* selenium (P3121): DFT-LDA energy relative to the C2/m structure -78.49 meV/atom
* Si2CGe (P3m1), +2.4% uniaxial strain along [11-20]: DFT-LDA computed band gap 0.00 eV
* Ru5CuAl6 (Cmmm), -2.4% uniaxial strain along [001]: DFT (PBEsol) lattice constant a 6.001 Å, lattice constant b 17.81 Å, lattice constant c 2.930 Å, density 7.749 g/cm³, mean distance to the nearest neighbour 2.545 Å, shortest distance from Al to its first shell of neighbours 2.532 Å
* YMn2GeC (Cmcm), spins ferromagnetic: DFT (PBEsol) formation energy -0.48 eV/atom
* FeSbAs (Pmn21), +0.5% biaxial strain in the (001) plane: DFT (PBE) energy relative to the unstrained cell 0.748 meV/atom, mean in-plane stress, positive in tension 1.402 GPa
* Y3Sc4InN8 (Pm): vdW-DF-C09 mean electron effective mass 0.26 m_e
* ordered Sn0.5Ge0.5Se0.5Te0.5 (R3m), +2% uniaxial strain along [0001]: DFT-LDA volume 26.3 Å³/atom
* zinc blende mercury selenide (F-43m), at 2 GPa: PBE+D3 computed band gap 0.00 eV; vs measured: HgSe (F-43m) at ambient pressure: band gap 0.0 eV (zero-gap material)
* CdHgSSe (R3m), -2% biaxial strain in the (0001) plane: DFT (PBEsol) energy relative to the unstrained cell 6.489 meV/atom, mean in-plane stress, positive in tension -1.866 GPa
* indium(I) iodide, two-dimensional crystal, -0.8% biaxial strain in its plane: DFT (PBE) electron affinity 2.60 eV
* ordered Ta0.5Nb0.5W (P2/m), -1% uniaxial strain along [100]: vdW-DF-cx density of states within about 0.2 eV of the Fermi level 0.653 states/eV per atom
* Ta2O5 (Cmmm), +1% biaxial strain in the (001) plane, other dimensions held: DFT (PBEsol) lowest optical phonon at the zone centre (negative if imaginary) 28.39 cm⁻¹, mean electronic relative permittivity 5.527, long-wavelength refractive index (mean over directions) 2.351; vs measured: unstrained Ta2O5 (phase not stated): electronic permittivity 4.84 (refractive index squared), refractive index 2.28 (at 400 nm)
* ordered Mg0.2Zn0.8S0.2Se0.8 (Imm2): PBE+D3(BJ) hole mass (harmonic mean over directions) 0.304 m_e
* InScO3 (P63/mmc): DFT (PBE) formation energy -2.49 eV/atom
* CSi9 (R3m): PET-OMat-S (machine-learned potential) elastic constant C44 57.95 GPa, Poisson's ratio (Hill average) 0.238, Vickers hardness (empirical estimate) 8.919 GPa, longitudinal speed of sound in a polycrystal 8.473 km/s, transverse speed of sound in a polycrystal 4.967 km/s, elastic Debye temperature 621.4 K
* Cs2Na2OBr2 (I4/mmm), on the lattice of Rb2Na2OBr2: HSE06@PBE computed smallest direct gap 2.157 eV
* YGa2Al3N6 (P3m1), +2% biaxial strain in the (11-20) plane: DFT (PBE) mean electron effective mass 0.22 m_e
* ordered WS0.5Se0.5Te (P3m1): SevenNet-0+D3(BJ) (machine-learned potential) (remark: without LO-TO splitting) highest zone-center phonon frequency 325 cm-1
* MgAgCu (Imma), -1% uniaxial strain along [010]: DFT (PBEsol) longest distance from Ag to its first shell of neighbours 3.077 Å, mean transverse strain 0.371 %
* Hf3Nb3C4 (P3m1): rev-vdW-DF2 computed band gap 0.00 eV
* KTlCl2 (P-3m1): GW (G0W0@PBE) computed smallest direct gap 5.560 eV
* ordered InP0.8As0.2 (R3m), +4.5% shear strain between [0001] and [1-100]: HSE06 hybrid DFT computed band gap 0.99 eV
* ordered AlP0.75As0.25 (Cm): r2SCAN+D3(BJ) bulk modulus 89 GPa
* Ta6WGe7 (C2/m): SCAN density of states within about 0.4 eV of the Fermi level 0.530 states/eV per atom
* Bi3SbSe6 (R-3m): PBE+D3(BJ) density 7.330 g/cm³, mean distance to the nearest neighbour 2.867 Å, lattice constant a 8.229 Å, lattice constant c 28.34 Å, mean distance from the Se site to its first shell of neighbours 2.947 Å
* BaPr2FeS5 (I4/mcm): DFT (PBE) volume 23.6 Å³/atom
* ordered TiS1.75Te0.25 (Pm), +2% biaxial strain in the (001) plane: r2SCAN meta-GGA computed band gap 0.00 eV
* ordered Cd0.8Hg0.2Te (R3m), +1.6% biaxial strain in the (0001) plane: DFT (PBEsol) strain normal to the (0001) plane -1.311 %
* Nb2CO (R-3m): DFT (PBE) density of states within about 0.2 eV of the Fermi level 0.299 states/eV per atom, mean Fermi velocity 7.062 10⁵ m/s
* SrAl2TiO6 (I-42m): LAK hole mass (harmonic mean over directions) 1.079 m_e
* CoCu3AgCd3 (P4mm): PET-OMat-S (machine-learned potential) (remark: not the ground state) volume 15.7 Å³/atom
* ordered Sb2S1.5Te1.5, two-dimensional crystal, +0.5% biaxial strain in its plane: PBE+D3(BJ) (remark: doubtful) ionization energy 5.93 eV